* dangling bond on a silicon atom with two Si and one O nearest neighbors, in the vicinity of the HfO2/Si(001) interface, 0.6 Å into the Si from interface 2, the lower (001) face of Si against HfO2, total charge -1, reaction: Si-H + H in a bond of the channel → bare Si + H2: r²SCAN (remark: one path at one site in one model; the bonds that change differ from those named; an end point may not be fully relaxed; the path dips below its end; the same calculation in HSE06 missed its lab check) energy of the final state relative to the neutral dangling bond alone, H2 in the gas and an electron at the conduction edge of Si 0.19 eV
* N2H4* + F* → NH2NH* + HF* step on the (100) surface of Ir: harmonic transition-state theory on rev-vdW-DF2 (remark: this method missed its lab check on barriers; a lower minimum lies just before the saddle) log10 of the forward rate coefficient in s⁻¹ per surface site at 200 °C, for unit coverages of the reactants 12.6, log10 of the forward rate coefficient in s⁻¹ per surface site at 300 °C, for unit coverages of the reactants 12.9, log10 of the forward rate coefficient in s⁻¹ per surface site at 400 °C, for unit coverages of the reactants 13.1
* 6-atom Sb cluster on the bare RuAl(110) surface, unreacted with the surface: RPBE (remark: the same calculation in r2SCAN+rVV10 missed its lab check) ΔE(upright or heaped − flat-lying) 2.26 eV
* Ge(100)-(2×1), with one H on each dimer atom, etch step (*Ge)2(*GeH)Ge(CH3) + HF(g) → (*Ge)2GeF(CH3) + *GeH2 (HF breaking the Ge-Ge dimer bond), 1.28 nm² cell: transition-state theory on HSE06-D3(BJ)//r2SCAN+rVV10 with a ωB97M-V cluster correction (remark: r2SCAN+rVV10 missed its lab check on barriers) log₁₀[r(1 Torr, 25 °C)/s⁻¹] for reaction from the gas phase (r per free site) -19.2, log₁₀[r(1 Torr, 250 °C)/s⁻¹] for reaction from the gas phase (r per free site) -9.6, log₁₀[r(1 Torr, 600 °C)/s⁻¹] for reaction from the gas phase (r per free site) -4.5, log10 of the rate constant in s⁻¹ for reaction from the adsorbed state at 25 °C -12.4